DFT results

We ran PET-OMAD-S (machine-learned potential) on TiZrHfSSe5 (#1) (remark: doubtful: it includes the strain energy of another functional's geometry) and found that its energy of mixing from Hf2ZrSSe5 and ZrTi2SSe5 in the Cm structure is 7.772 meV/atom.